First-principles data

| formula | symmetry | system | method | result |
|---|---|---|---|---|
| GaSb₃O₆ | P2₁/c | non-spin-polarized | r2SCAN+U+rVV10 | formation energy -1.65 eV/atom |
| C₃HBN | P3̄m1 | - | r2SCAN+rVV10 | shear modulus 102 GPa; Young's modulus 245 GPa |
| alpha-LiAlO₂ | R3̄m | - | AFQMC on cohesion (with the RPA's size correction) | cohesive energy by AFQMC 5.70 eV per atom; share of the cohesive energy that comes from correlation 30 % |
| Be7Si2O11 | C222 | - | r2SCAN meta-GGA | density 3.08 g/cm³; energy above competing phases 94 meV/atom; cohesive energy 6.24 eV/atom |